Relaxed structures from a DFT study of interstitial C near the interface of nitrided SiO2 on the polar faces of 4H-SiC

They can include metastable forms and reference structures, such as a clean host or a free molecule. Learned potentials proposed many of the starting structures, and made any amorphous part.

A periodic cell (C167H6N26O124Si244, charge +1, net moment 1 μB), relaxed in HSE06:
567
Lattice="10.6704 11.089 0 -11.524 11.089 0 -0.4669 -0.38 26.8402" pbc="T T T"
C -3.548 11.778 0.564
C 7.542 11.763 0.571
C 3.26 7.28 0.708
C 0.171 7.947 0.745
C -9.506 13.149 0.721
C 1.579 13.138 0.741
C 2.837 18.375 0.718
C -0.246 19.027 0.697
C -0.991 2.916 0.838
C -4.786 6.508 0.784
C -1.416 14.023 0.825
C -5.22 17.607 0.758
C 1.188 5.056 0.892
N -2.74 8.782 0.924
N 8.356 8.779 0.913
N -5.707 9.56 0.9
N 5.385 9.558 0.898
N -0.571 10.964 0.936
N 10.529 10.962 0.923
N -6.531 12.461 0.948
C 0.771 16.141 0.889
N -1.863 5.823 1.043
N -8.662 10.244 0.966
N 2.432 10.245 0.973
N 4.563 12.461 0.952
N -4.446 14.694 0.994
N 6.655 14.691 1
N -7.349 15.369 0.996
N 3.751 15.368 1.004
N -2.294 16.905 1.028
Si -6.091 7.85 1.314
Si 5 7.849 1.312
Si -1.075 9.288 1.346
Si -4.011 10.002 1.285
Si 7.084 9.994 1.286
Si -1.811 12.218 1.337
Si 9.284 12.205 1.341
Si -1.496 20.369 1.32
Si 0.747 3.324 1.445
Si 2.924 5.51 1.448
Si -3.071 7.073 1.431
Si 1.97 8.546 1.355
Si -6.973 10.753 1.389
Si 4.121 10.754 1.39
Si -9.961 11.409 1.376
Si 1.131 11.406 1.394
Si -4.856 12.986 1.369
Si 6.24 12.983 1.371
Si -7.778 13.674 1.384
Si 3.315 13.672 1.387
Si 0.318 14.416 1.449
Si -3.499 18.158 1.413
Si 1.545 19.635 1.355
Si -2.338 4.128 1.461
Si -0.178 6.247 1.517
Si -2.767 15.22 1.456
Si -5.7 15.864 1.452
Si 5.399 15.859 1.47
Si 2.501 16.6 1.452
Si -0.605 17.332 1.487
C -6.121 7.771 3.223
C 4.974 7.771 3.219
C 1.976 8.494 3.249
C -0.991 9.239 3.246
C -3.984 10.028 3.21
C 7.113 10.023 3.207
C -1.856 12.22 3.237
C 9.241 12.214 3.238
C 1.548 19.584 3.249
C -1.414 20.324 3.228
C 0.732 3.329 3.31
C -2.28 4.085 3.324
C 2.866 5.56 3.313
C -3.137 7.054 3.302
C -6.97 10.731 3.271
C 4.127 10.731 3.272
C -9.959 11.466 3.264
C 1.136 11.465 3.277
C -4.826 12.942 3.258
C 6.27 12.941 3.26
C -7.825 13.677 3.275
C 3.271 13.677 3.279
C 0.304 14.42 3.313
C -2.708 15.174 3.32
C -5.683 15.916 3.316
C 5.414 15.912 3.329
C 2.441 16.651 3.316
C -0.562 17.374 3.336
C -3.564 18.141 3.288
C -0.137 6.283 3.356
Si 0.286 1.6 3.899
Si 2.44 3.825 3.925
Si -0.564 4.555 3.943
Si -3.555 5.326 3.942
Si 4.568 6.06 3.917
Si 1.577 6.785 3.927
Si -1.427 7.537 3.929
Si -4.416 8.297 3.881
Si 6.683 8.294 3.873
Si -7.404 9.004 3.882
Si 3.693 9.005 3.88
Si 0.706 9.737 3.894
Si -2.277 10.488 3.87
Si 8.823 10.48 3.863
Si -5.262 11.228 3.896
Si 5.836 11.226 3.893
Si -8.251 11.956 3.905
Si 2.846 11.957 3.909
Si -0.142 12.693 3.903
Si -3.131 13.441 3.906
Si 7.966 13.437 3.906
Si -6.11 14.176 3.908
Si 4.986 14.174 3.915
Si 2.012 14.917 3.929
Si -0.991 15.648 3.938
Si -3.982 16.416 3.933
Si 4.142 17.15 3.925
Si 1.148 17.874 3.924
Si -1.851 18.624 3.916
Si 0.28 20.826 3.887
C 0.291 1.606 5.788
C 2.439 3.833 5.806
C -0.558 4.567 5.817
C -3.55 5.326 5.819
C 4.571 6.063 5.801
C 1.578 6.792 5.811
C -1.422 7.539 5.811
C -4.414 8.284 5.787
C 6.686 8.283 5.778
C -7.397 9.004 5.788
C 3.701 9.005 5.783
C 0.716 9.737 5.787
C -2.274 10.482 5.772
C 8.827 10.478 5.765
C -5.259 11.227 5.795
C 5.841 11.228 5.791
C -8.244 11.962 5.797
C 2.853 11.965 5.8
C -0.138 12.699 5.792
C -3.122 13.441 5.796
C 7.976 13.44 5.795
C -6.1 14.182 5.795
C 4.996 14.183 5.802
C 2.01 14.926 5.81
C -0.985 15.66 5.814
C -3.976 16.415 5.811
C 4.143 17.154 5.81
C 1.15 17.881 5.812
C -1.847 18.627 5.801
C 0.29 20.825 5.783
Si 0.729 3.333 6.412
Si -2.273 4.084 6.413
Si 2.869 5.563 6.415
Si -0.138 6.305 6.414
Si -3.13 7.052 6.429
Si -6.113 7.785 6.43
Si 4.987 7.785 6.417
Si 1.999 8.515 6.426
Si -0.991 9.261 6.419
Si -3.979 10 6.417
Si 7.121 9.999 6.408
Si -6.966 10.729 6.42
Si 4.133 10.731 6.414
Si -9.951 11.458 6.403
Si 1.144 11.462 6.403
Si -1.844 12.201 6.403
Si 9.255 12.198 6.397
Si -4.826 12.949 6.422
Si 6.273 12.95 6.42
Si -7.803 13.688 6.412
Si 3.292 13.693 6.417
Si 0.3 14.427 6.416
Si -2.7 15.175 6.412
Si -5.679 15.912 6.421
Si 5.416 15.915 6.431
Si 2.44 16.655 6.425
Si -0.564 17.395 6.417
Si -3.553 18.14 6.421
Si 1.571 19.603 6.431
Si -1.415 20.347 6.416
C -1.411 1.107 8.275
C 0.734 3.339 8.292
C -2.274 4.095 8.284
C -5.254 4.829 8.32
C 2.876 5.565 8.291
C -0.138 6.314 8.289
C -3.122 7.051 8.321
C -6.109 7.782 8.323
C 4.991 7.782 8.306
C -9.096 8.515 8.33
C 2.002 8.518 8.32
C -0.984 9.266 8.312
C -3.975 9.998 8.312
C 7.125 9.999 8.3
C -6.962 10.729 8.317
C 4.138 10.734 8.307
C -9.943 11.455 8.282
C 1.151 11.461 8.282
C -1.838 12.197 8.281
C -4.821 12.954 8.311
C 6.278 12.958 8.307
C -7.793 13.694 8.289
C 3.302 13.702 8.294
C 0.305 14.433 8.298
C -2.7 15.182 8.284
C -5.678 15.912 8.308
C 2.447 16.658 8.304
C -0.564 17.404 8.293
C -3.544 18.138 8.313
C -1.409 20.353 8.31
Si -1.007 2.841 8.86
Si -3.97 3.599 8.935
Si 1.162 5.1 8.879
Si -1.834 5.812 8.93
Si 3.288 7.284 8.942
Si 0.288 8.028 8.944
Si -2.689 8.777 8.945
Si 8.409 8.777 8.938
Si 5.42 9.501 8.936
Si 2.429 10.246 8.941
Si -11.643 10.987 8.933
Si -0.547 10.988 8.936
Si -3.54 11.722 8.936
Si 7.557 11.723 8.93
Si -6.529 12.457 8.938
Si 4.569 12.466 8.929
Si -9.489 13.168 8.881
Si 1.604 13.175 8.885
Si -1.434 13.931 8.868
Si -4.394 14.685 8.934
Si -7.379 15.417 8.938
Si 0.733 16.193 8.894
Si -2.258 16.898 8.934
Si -5.252 17.638 8.934
Si -4.828 6.554 8.955
Si -7.813 7.285 8.965
Si -5.681 9.5 8.953
Si -8.671 10.239 8.958
Si 3.714 15.425 8.953
Si -0.139 19.116 8.957
C -1.009 2.843 10.706
C 1.169 5.116 10.739
C -9.474 13.16 10.74
C 1.619 13.168 10.745
C -1.437 13.929 10.717
C -3.956 3.61 10.828
C -1.824 5.813 10.831
C 3.284 7.279 10.844
C -2.68 8.786 10.843
C 8.413 8.788 10.831
C 5.418 9.493 10.834
C 2.429 10.248 10.845
C -11.631 10.999 10.838
C -0.535 10.995 10.845
C -3.532 11.727 10.833
C 7.563 11.732 10.827
C -6.528 12.459 10.833
C 4.569 12.474 10.818
C -4.382 14.69 10.827
C -7.37 15.42 10.842
C 0.74 16.209 10.755
C -2.249 16.895 10.837
C -5.242 17.636 10.826
C -4.817 6.558 10.857
C -7.817 7.281 10.875
C 0.282 8.028 10.852
C -5.681 9.492 10.854
C -8.673 10.236 10.87
C 3.723 15.432 10.864
C -0.149 19.116 10.867
Si 0.737 3.34 11.123
Si 0.306 14.435 11.141
Si -1.385 1.152 11.426
Si -2.227 4.075 11.42
Si -3.099 7.058 11.45
Si 1.993 8.517 11.444
Si 7.121 10.01 11.448
Si 4.15 10.749 11.429
Si -1.813 12.239 11.437
Si -4.82 12.967 11.436
Si 6.275 12.974 11.429
Si -7.816 13.694 11.45
Si -2.655 15.157 11.437
Si -3.531 18.144 11.428
Si -5.226 4.833 11.484
Si 2.856 5.545 11.457
Si -0.118 6.285 11.466
Si -6.111 7.765 11.504
Si 4.996 7.755 11.463
Si -9.115 8.506 11.495
Si -0.978 9.284 11.476
Si -3.976 10.008 11.457
Si -6.956 10.734 11.464
Si -9.932 11.491 11.499
Si 1.165 11.496 11.488
Si 3.279 13.703 11.453
Si -5.653 15.916 11.465
Si 2.416 16.642 11.498
Si -0.546 17.375 11.496
Si -1.41 20.38 11.475
C 0.747 3.336 12.847
C 0.311 14.431 12.865
C -1.364 1.187 13.324
C -2.177 4.067 13.331
C -3.078 7.073 13.332
C 1.987 8.522 13.326
C -3.978 10.017 13.344
C 7.109 10.026 13.339
C 4.152 10.746 13.31
C -1.79 12.264 13.338
C -4.831 12.978 13.305
C 6.262 12.992 13.298
C -3.522 18.157 13.292
C -5.177 4.847 13.406
C 2.843 5.511 13.388
C -0.11 6.264 13.423
C -6.126 7.74 13.432
C 4.983 7.725 13.377
C -9.134 8.502 13.383
C -0.98 9.31 13.404
C -6.955 10.723 13.356
C -7.829 13.71 13.359
C 3.264 13.717 13.359
C -2.614 15.142 13.356
C -5.609 15.926 13.38
C 2.399 16.608 13.44
C -1.422 20.418 13.384
C -9.928 11.518 13.489
C 1.169 11.519 13.477
C -0.551 17.355 13.456
Si 3.724 9.015 13.836
Si 0.368 1.85 13.874
Si -2.683 2.38 13.892
Si 2.224 3.746 13.855
Si -0.357 4.388 13.864
Si -3.407 5.337 13.927
Si -7.421 9.001 13.945
Si -2.287 10.562 13.949
Si 8.799 10.577 13.945
Si -5.26 11.258 13.942
Si 5.834 11.274 13.939
Si -0.064 12.943 13.886
Si -3.111 13.45 13.928
Si 1.787 14.838 13.881
Si -0.795 15.483 13.897
Si -3.851 16.428 13.912
Si 4.565 5.967 14.032
Si 1.603 6.772 13.964
Si -1.391 7.578 13.98
Si -4.392 8.279 13.98
Si 6.705 8.274 13.953
Si 0.725 9.765 14.033
Si -8.183 11.989 14.005
Si 2.913 11.992 13.977
Si -6.094 14.22 13.969
Si 4.996 14.229 13.981
Si -1.849 18.688 13.956
Si -6.541 5.98 14.055
Si -10.395 9.762 14.067
Si 1.144 17.846 14.104
C 0.753 3.314 15.159
C 0.314 14.394 15.179
H 6.695 8.261 15.434
O -2.71 2.249 15.528
O -3.03 5.433 15.537
H -4.357 8.277 15.462
O 3.578 9.022 15.46
O -3.554 16.549 15.523
O -7.64 8.984 15.567
O -2.522 10.722 15.591
O 8.537 10.793 15.579
O -7.865 12.073 15.628
O 3.203 12.055 15.602
O -3.12 13.266 15.569
O 4.551 5.668 15.677
N 1.718 6.892 15.729
N -1.459 7.711 15.749
N -5.202 11.497 15.686
N 5.868 11.541 15.69
N -6.133 14.19 15.724
N 4.921 14.206 15.742
O 4.129 16.794 15.694
N -2.042 18.885 15.669
N 0.78 9.445 15.805
N 0.257 20.552 15.812
N 1.211 17.94 15.89
H 0.738 3.268 16.247
Si 2.23 8.528 16.162
Si -3.583 11.831 16.195
Si 7.49 11.916 16.175
Si -9.006 8.513 16.307
Si -6.441 12.559 16.279
Si 4.6 12.575 16.285
H 0.299 14.366 16.267
Si -2.519 17.411 16.416
Si -1.996 6.234 16.467
O -0.571 5.402 16.677
Si -0.513 8.759 16.717
Si -6.493 15.568 16.703
Si 4.594 15.605 16.711
O -1.137 16.553 16.671
Si -1.09 19.891 16.707
Si 0.819 6.18 16.957
Si 0.181 17.387 17.188
O -4.908 5.165 17.632
O 2.678 8.595 17.684
O 7.496 12.14 17.745
O -5.354 16.203 17.672
O -0.428 18.803 17.73
O 0.21 7.591 17.829
O -8.616 8.64 17.844
O -3.563 11.91 17.78
O -7.57 15.005 17.82
O 3.519 15.098 17.848
O -3.261 17.813 17.763
O -2.692 6.547 17.861
O -1.177 9.613 17.887
O -6.542 12.619 17.898
O 4.368 12.631 17.894
O -1.833 20.787 17.853
O 1.618 5.8 18.323
Si -4.144 6.259 18.522
Si -4.603 17.35 18.51
O -4.917 7.674 18.621
O -10.839 11.478 18.632
O 0.719 16.774 18.612
O 5.976 7.568 18.677
Si 3.5 13.739 18.734
Si -7.425 13.688 18.767
O -0.234 11.821 18.852
O 1.955 13.282 18.909
Si 2.794 9.238 19.14
O -8.863 13.043 19.069
O 6.678 10.132 19.18
Si -1.054 10.475 19.244
O 2.119 10.679 19.167
Si 7.431 11.551 19.232
Si -1.353 21.605 19.163
Si 1.027 7.012 19.29
O -5.072 10.305 19.307
Si -3.881 11.414 19.275
Si -8.547 8.824 19.43
Si 1.237 11.993 19.517
Si 5.806 8.858 19.624
O 4.283 9.356 19.639
Si -9.608 11.756 19.641
Si -5.463 8.763 19.691
O 8.945 11.378 19.72
O -8.732 10.399 19.758
O -2.529 10.697 19.77
O -7.036 8.514 19.888
O -4.058 16.81 19.92
O -3.821 5.651 19.98
O 1.991 8.087 19.978
Si 0.26 17.462 20.049
O 1.044 18.904 20.113
O -1.191 5.813 20.174
O -4.039 12.748 20.165
O 6.819 12.664 20.215
O 4.084 13.85 20.227
O -6.761 13.952 20.205
O -1.378 17.291 20.156
O -0.257 9.816 20.524
O -0.802 20.894 20.548
C -0.037 6.339 20.587
Si -2.701 16.548 20.766
Si -2.549 5.272 20.892
O -2.547 14.922 20.863
O -2.362 3.678 20.979
O -4.773 8.419 21.102
O 6.164 8.391 21.115
O -10.204 11.995 21.141
O 1.014 11.997 21.131
Si 7.299 13.605 21.447
Si -3.551 13.744 21.359
O 0.751 16.734 21.416
O 0.682 5.662 21.516
Si -6.353 13.717 21.749
Si -10.921 10.692 21.821
Si 0.277 10.701 21.81
Si 4.529 13.643 21.761
O -4.908 14.427 21.938
O 5.963 14.362 21.97
O 7.693 10.246 22.091
O -3.45 10.379 22.203
O 4.825 12.104 22.181
O -6.099 12.167 22.158
O -2.997 17.129 22.235
O -2.653 5.979 22.318
Si 6.598 9.126 22.472
Si -4.468 9.17 22.482
O -2.82 12.883 22.519
O 8.022 12.756 22.603
O -0.959 11.1 22.739
O -7.533 14.237 22.711
O 3.392 14.191 22.742
O -0.594 0.042 22.789
O -9.844 9.953 22.781
O 1.336 9.961 22.775
Si 8.507 11.276 23.028
Si -2.506 11.381 23.032
Si 0.803 16.866 23.023
Si 1.095 5.763 23.086
O -5.794 9.783 23.16
O 5.346 9.8 23.22
O 1.778 4.352 23.412
O 7.265 8.061 23.433
O 2.177 6.894 23.46
O -3.797 8.109 23.454
Si -6.235 11.291 23.511
Si -3.844 17.608 23.502
O 1.865 17.989 23.478
Si -3.469 6.55 23.573
Si 4.831 11.279 23.572
O 1.292 15.451 23.599
O -4.808 5.667 23.714
O -5.185 16.723 23.689
O -0.589 17.233 23.746
O -0.227 6.081 23.907
O -7.786 11.283 23.883
Si 3.129 3.667 23.968
O 3.314 11.229 24.046
Si 2.65 14.737 24.056
Si 2.004 10.334 24.212
Si -9.076 10.368 24.151
O 4.483 7.292 24.588
O 8.136 10.943 24.582
O -2.842 11.089 24.601
O -6.573 7.307 24.722
O 4.099 4.69 24.752
Si 5.211 5.856 24.814
Si -8.166 7.522 24.814
Si 2.894 7.476 24.785
O -5.348 11.872 24.755
O 5.718 11.915 24.779
O 3.671 15.751 24.788
O -2.945 17.569 24.824
Si -5.905 5.837 24.873
O -2.593 6.5 24.91
O -8.588 9.053 24.924
O 2.435 8.991 24.964
O -8.93 13.641 25.007
O -10.021 11.236 25.121
O 1.018 11.2 25.139
O 2.161 13.595 25.082
Si -1.444 17.128 25.118
O -0.07 2.166 25.235
Si -1.116 6.013 25.243
O -0.521 13.226 25.237
O -2.815 2.253 25.363
O -3.275 13.435 25.37
O -1.235 4.425 25.547
Si -3.908 11.919 25.523
Si 7.167 11.862 25.528
O -1.556 15.544 25.484
Si 1.411 1.662 25.681
Si 0.949 12.716 25.71
Si -1.818 13.99 25.848
Si -1.396 2.856 25.867
O 2.516 6.669 26.147
O -0.772 18.225 26.144
O -5.07 5.832 26.244
O -0.387 7.126 26.206
O -5.513 16.992 26.206
O 2.06 17.809 26.159
H 0.755 4.691 26.643
H 0.344 15.768 26.64
